Simulation summary

## tetragonal (P42/nmc) Hf0.5Zr0.5O2 with uncompensated vacancies on 3.12% of the O sites, stress-free, one quasi-random Hf16Zr16O62 cell
DFT-PBEsol results
remark: the same calculation in r2SCAN+rVV10 missed its lab check
energy relative to the polar Pca21 phase: 42.9 meV per formula unit

## bare Si(001)-2×1, band of the umbrella of SiH3 bonded to Si (one mode per cell) at the reacting site after the step Si2H6(g) → Si2H5* + H* (at neighbouring atoms of two dimers in one row (bare Si and bare Ge)), in-plane cell area of 2.4 nm²
r2SCAN+rVV10 results
remark: the product may have lower forms
harmonic wavenumber: 852 cm-1
harmonic wavenumber with D in place of H: 632 cm-1